Calculated properties

We ran PBEsol+D3(BJ)+U on Be2Mg2Se3Te (space group R3m) and found that its volume is 22 Å³ per atom.
When NaSnGaF6 (space group P3) is calculated with rVV10, the volume is 13 Å³ per atom.
When InGaTeS5 (space group P1) is calculated with GGA-PBEsol (remark: doubtful: it relaxed to a cell whose proportions differ from the given one's by over 8%), the volume is 26 Å³ per atom.
We ran GGA-PBEsol on K$_5$AuBi$_2$ (space group R$\bar{3}$m, no. 166) and found that its volume is 38 Å³ per atom.